DFT results

According to r2SCAN, an In atom (bonded to 6 O; to 5 O without the defect; 2.88 Å from the defect) at interstitial H (charge -1; as a hydroxyl; nearest metals Zn at 2.4 Å, Zn at 2.6 Å, In at 2.8 Å, In at 2.8 Å and In at 2.9 Å) in amorphous InGaZnO4 (remark: such values missed their lab check, which had only other elements; a learned potential made the glass; it may ionize in a larger cell; metals trap two of the electrons, and in HSE06 such forms are almost never as stable as charge +1; the sign means little, as η is near 1) has a ¹¹⁵In C_Q of 262 MHz and an electric field gradient asymmetry parameter of 0.99.

At the LAK on r2SCAN geometries level, an In atom (with a share of the trapped electrons; neighbours O at 2.17, 2.19, 2.28, 2.28 and 2.41 Å; nearest metal Zn at 2.83 Å; 2.04 Å from the defect) at an O vacancy (charge 0; the missing O was bonded to 2 In and 3 Zn; nearest metals Zn at 2.0 Å, In at 2.0 Å, Zn at 2.1 Å, In at 2.2 Å and Zn at 2.5 Å) in non-crystalline In-Zn oxide of metal composition In:Zn = 1:2 (remark: such values missed their lab check, which had only other elements; a learned potential made the glass; it may ionize in a larger cell) shows a ¹¹⁵In C_Q of -210 MHz and an electric field gradient asymmetry parameter of 0.74.

At the LAK on r2SCAN geometries level, an In atom (bonded to 4 O; to 5 O without the defect; 2.82 Å from the defect) at an O vacancy (charge +2; the missing O was bonded to 3 In and 1 Zn; nearest metals In at 2.1 Å, In at 2.2 Å, Zn at 2.4 Å, In at 2.8 Å and Zn at 3.5 Å) in amorphous phase of In-Ga-Zn-O with 1:1:2 cation stoichiometry (remark: such values missed their lab check, which had only other elements; a learned potential made the glass; includes a lasting rearrangement of the glass) shows a ¹¹⁵In C_Q of -383 MHz.

According to HSE06 on r2SCAN geometries, an In atom (bonded to 5 O; 2.89 Å from the defect) at interstitial H (charge +1; as a hydroxyl; nearest metals Zn at 2.4 Å, In at 2.7 Å, In at 2.9 Å, In at 2.9 Å and In at 2.9 Å) in amorphous phase of In-Ga-Zn-O with 5:1:3 cation stoichiometry (remark: such values missed their lab check, which had only other elements; a learned potential made the glass; includes a lasting rearrangement of the glass) has a ¹¹⁵In C_Q of -229 MHz.

At the r2SCAN level, an In atom (bonded to 6 O and 1 H; to 7 O without the defect; 2.17 Å from the defect) at interstitial H (charge -1; as H on metal; nearest metals In at 1.8 Å, In at 2.2 Å, Ga at 2.6 Å, In at 2.8 Å and In at 3.4 Å) in amorphous phase of In-Ga-Zn-O with 3:1:1 cation stoichiometry (remark: such values missed their lab check, which had only other elements; a learned potential made the glass; usually not the lowest form at this charge; includes a lasting rearrangement of the glass) shows a ¹¹⁵In C_Q of -317 MHz and an electric field gradient asymmetry parameter of 0.45.

At the r2SCAN with semicore states level, an In atom (bonded to 6 O at 2.06 to 2.29 Å) in amorphous phase of In-Ga-Zn-O with 10:1:1 cation stoichiometry (sample 3, generated by quenching, no defect introduced) (remark: such values missed their lab check, which had only other elements; a learned potential made the glass) shows a ¹¹⁵In C_Q of 252 MHz.

At the LAK on r2SCAN geometries level, an In atom (bonded to 5 O at 2.07 to 2.28 Å) in amorphous phase of In-Ga-Zn-O with 4:2:3 cation stoichiometry (sample 2, generated by quenching, no defect introduced) (remark: such values missed their lab check, which had only other elements; a learned potential made the glass) shows a ¹¹⁵In C_Q of -293 MHz.

At the LAK on r2SCAN geometries level, an In atom (bonded to 6 O; 3.97 Å from the defect) at interstitial H (charge -1; as H on metal; nearest metals Zn at 1.6 Å, In at 2.0 Å, In at 2.4 Å, Zn at 2.8 Å and Ga at 3.7 Å) in amorphous In-Ga-Zn oxide (In:Ga:Zn = 2:1:1) (remark: such values missed their lab check, which had only other elements; a learned potential made the glass; usually not the lowest form at this charge; includes a lasting rearrangement of the glass) shows a ¹¹⁵In C_Q of -80 MHz.

At the LAK on r2SCAN geometries level, an In atom (bonded to 5 O; 3.44 Å from the defect) at interstitial H (charge -1; as H on metal; nearest metals In at 1.9 Å, In at 1.9 Å, Zn at 3.0 Å, Ga at 3.3 Å and In at 3.4 Å) in amorphous phase of In-Ga-Zn-O with 2:2:1 cation stoichiometry (remark: such values missed their lab check, which had only other elements; a learned potential made the glass; usually not the lowest form at this charge) shows a ¹¹⁵In C_Q of -133 MHz.

At the LAK on r2SCAN geometries level, an In atom (bonded to 6 O; 2.87 Å from the defect) at interstitial H (charge -1; as a hydroxyl; nearest metals In at 2.9 Å, In at 2.9 Å, In at 2.9 Å, In at 3.0 Å and In at 3.0 Å) in amorphous-phase In2O3 (remark: such values missed their lab check, which had only other elements; a learned potential made the glass; it may ionize in a larger cell; metals trap two of the electrons, and in HSE06 such forms are almost never as stable as charge +1; includes a lasting rearrangement of the glass) shows a ¹¹⁵In C_Q of 210 MHz.

According to HSE06 on r2SCAN geometries, an In atom (bonded to 6 O at 2.11 to 2.49 Å) in amorphous phase of In-Ga-Zn-O with 4:1:1 cation stoichiometry (sample 2, generated by quenching, no defect introduced) (remark: such values missed their lab check, which had only other elements; a learned potential made the glass; the sign means little, as η is near 1) has a ¹¹⁵In C_Q of 166 MHz.

According to LAK on r2SCAN geometries, an In atom (bonded to 6 O; 2.91 Å from the defect) at interstitial H (charge +1; as a hydroxyl; nearest metals In at 2.5 Å, In at 2.6 Å, In at 2.8 Å, In at 2.9 Å and In at 2.9 Å) in non-crystalline In-Ga oxide of metal composition In:Ga = 3:1 (remark: such values missed their lab check, which had only other elements; a learned potential made the glass) has a ¹¹⁵In C_Q of 138 MHz.